| Formula | Space group | System | Theory | Work function [eV] | measured |
|---|---|---|---|---|---|
| Li4Ag3Se (lithium silver selenide) | Cmcm, #63 | (061) surface | r²SCAN | 2.85 | - |
| Nb2V2C3 | C2/m | (001) surface | r²SCAN | 3.77 | - |
| NbRuB | Pmma | (001) surface | r²SCAN | 4.83 | - |
| Mn-Pt compound Mn3Pt | P6_3/mmc, #194 | (10-10) surface | r²SCAN | 4.26 | - |
| SrCaIn4As4 | P-3m1 | (10-10) surface | r²SCAN | 3.45 | - |
| HfTi2Nb4Mo | C2/m | (512) surface | r²SCAN | 4.43 | - |
| Ta3Os | P4/mmm | (001) surface | PBEsol | 3.72 | - |
| Cu14ZnSi4 (copper zinc silicide) | I-42d, #122 | (100) surface | r²SCAN | 4.57 | - |
| BS3Y4(021) slab | Cmmm, #65 | - | PBEsol | 3.01 | - |
| AlB2-type ScB2 | P6/mmm | (10-12) surface | r²SCAN | 3.87 | ScB2 (P6/mmm): work function 2.8 eV (Richardson value, stabilized emission, A = 4.6 A/cm2/K2, thermionic emission) |
| NiSc6N4 (nickel scandium nitride) | I4/mmm, #139 | (110) surface, NM calculation | r²SCAN | 2.94 | - |
| Zr-Ag compound Zr3Ag | Pm-3m, #221 | (110) surface | r2SCAN+rVV10 | 3.77 | - |
| BiMo3Te3 | Imma | (001) surface | r2SCAN+rVV10 | 4.60 | - |
| AlTi3V2N3 | P4/mmm | (110) surface | r²SCAN | 3.40 | - |
| YRu3B2 | P6/mmm | (10-11) surface | r2SCAN+rVV10 | 4.18 | - |
| LaRhPdSn2 | P21/m | (102) surface | r²SCAN | 4.06 | - |
| C15 Cr2Zr(211) slab | Fd-3m, #227 | NM calculation | PBEsol | 3.77 | - |
| Hf-Nb-Cu compound HfNb2Cu | P4/nmm, #129 | (104) surface | r²SCAN | 4.36 | - |
| WP (tungsten phosphide) | P6_3/mmc, #194 | (20-23) surface | r²SCAN | 4.52 | - |
| Sc3AlN | Pm-3m | (110) surface | r²SCAN | 2.69 | - |
| Fe-Co-Pt compound FeCoPt2 | P4/mmm, #123 | (111) surface | r²SCAN | 4.95 | - |
| Ba2ZrNbO6 (barium zirconium niobium oxide) | Fm-3m, #225 | (111) surface | r²SCAN | 3.23 | - |
| KBaCu2Sb2 (potassium barium copper antimonide) | P-3m1, #164 | (10-12) surface | r2SCAN+rVV10 | 3.76 | - |
| Na4F (sodium fluoride) | R-3m, #166 | (01-15) surface | r²SCAN | 2.68 | - |